When LaTaN3 (space group Cm) is calculated with r2SCAN meta-GGA (remark: signs depend on the cell's orientation), the e31 is -0.22 C m⁻², the e32 is 0.69 C m⁻², the e33 is 0.86 C m⁻² and the e35 is 1.42 C m⁻².